DFT results

cubic Ta₄NiPt₃Si₄ (P4̄3m) by DFT (LDA) (remark: doubtful: it includes the strain energy of another functional's geometry) → formation energy referenced to the F4̄3m phases of TaPtSi and TaNiSi -18.01 meV atom⁻¹